N-type carriers in orthorhombic ZrPbS₃ in Pnma was studied in r²SCAN+SOC, where its thermoelectric power at 900 K and a carrier density of 1e+18 cm⁻³ equals -733 uV/K, its thermoelectric power at 900 K and a carrier density of 1e+19 cm⁻³ equals -535 uV/K, its thermoelectric power at 900 K and a carrier density of 1e+20 cm⁻³ equals -337 uV/K and its thermoelectric power at 900 K and a carrier density of 1e+21 cm⁻³ equals -143 uV/K.